DFT results

SiGe (space group Pmma), (100) surface, 5.9 Å film, hydrogen-capped by PBE => distance between the film's outermost nuclei other than H 3.943 Å, shortest distance between two atoms other than H 2.357 Å
ordered Ge0.5Si0.5O2 (space group C222_1), neutral missing Si atom, 24 atoms per supercell by PBEsol => net spin moment of the cell 4 μB, largest spin moment on one atom 0.805 μB
Ti2CN (space group C2/m), (010) surface, 6.0 Å film by PBEsol => surface energy 3.49 J/m2
CV2 (space group P-3m1), (11-20) surface, 5.7 Å film by PET-OMat-S (machine-learned potential) => surface energy 3.36 J/m2
Cd5ZnS3Se3 (space group P3m1) by PBE0 => theoretical widest gap near the Fermi level 2.278 eV, theoretical gap between filled and empty levels 2.278 eV
ScBiFe2O6 (space group R3), substitutional Ti impurity at the Sc site, 1/4 substitution by PBE (remark: not the ground state) => lattice constant a 5.428 Å, lattice constant c 14.50 Å, mean distance from the doped site to its 6 nearest neighbours 2.014 Å, change in volume per atom 0.314 %
Cu2CdSnO4 (space group C2/m), substitutional Zn impurity at the Cu site, dopant: Zn, 12.5% by PBEsol => lattice constant a 11.83 Å, lattice constant b 3.274 Å, lattice constant c 5.929 Å, mean distance from the doped site to its 2 nearest neighbours 1.871 Å, change in volume per atom 1.242 %
Ti2BC (space group P2_1/m) by PBEsol => volume 10.3 Å³/atom
ordered W0.5Mo0.5GeSi (space group P4mm), neutral missing Si atom (next to 5 Ge, 4 Mo and 1 W), 24-atom host supercell, chemical potentials taken from the elemental phases by PET-MAD-S 1.6 (machine-learned potential) => formation energy 1.60 eV
MnP-type PdGe, neutral Ge on the Pd site, 32 atoms per supercell by r2SCAN => mean outward shift of the defect site's first shell of neighbours 0.061 Å, largest shift of a host atom 0.175 Å
tetragonal BaNi2As2 (space group I4/mmm) by PBE (remark: doubtful: it includes the strain energy of another functional's geometry) => formation energy -0.63 eV/atom
ScAl2As3 (space group P-6m2) by PBEsol => lattice constant a 3.742 Å, lattice constant c 9.264 Å